DFT results

[r2SCAN+rVV10] Y2NbS5 (C2/c): mass density = 4.33 g/cm^3, decomposition energy ΔEd (compound minus competing phases) = 93 meV atom⁻¹, cohesive energy = 5.74 eV per atom
[r2SCAN] Mo2Sr2O5 (Cmcm): mass density = 6.10 g/cm^3, decomposition energy ΔEd (compound minus competing phases) = 42 meV atom⁻¹, cohesive energy = 5.72 eV per atom, density of states at the Fermi level = 0.38 per eV per atom